Computed values

Crystal	Symmetry	Method	Single-crystal elastic constant C33 [GPa]	Single-crystal elastic constant C44 [GPa]	Poisson's ratio from the Hill-averaged bulk and shear moduli	Polycrystalline longitudinal sound velocity [km s⁻¹]	Polycrystalline shear wave velocity [km s⁻¹]	Debye temperature from elastic constants [K]
tetragonal PbCaTe2	P4/mmm, tetragonal	optB88-vdW	102.1	10.99	0.263	3.306	1.875	191.5
rhombohedral PbSrF6	R-3, rhombohedral	PBEsol	117.7	10.98	0.321	3.346	1.720	240.6
rhombohedral Ba2SbBr	R-3m, rhombohedral	r2SCAN	25.46	15.51	0.254	2.930	1.683	159.2
tetragonal Ag2Pd5Mg	I4/mmm, tetragonal	r2SCAN	175.2	69.85	0.354	4.436	2.106	282.4
tetragonal Hg2SiTe4	I-42m, tetragonal	r2SCAN	34.54	19.64	0.287	2.582	1.412	143.7
Nb2Ti3V4	P-3m1	r2SCAN	207.5	38.06	0.360	5.821	2.723	365.3
tetragonal Ag3Ni4W	I4/mmm, tetragonal	PBEsol	215.8	101.2	0.330	4.894	2.466	347.4
ScPd6Pb2	P-62m	PBEsol	149.9	32.34	0.373	3.909	1.757	228.8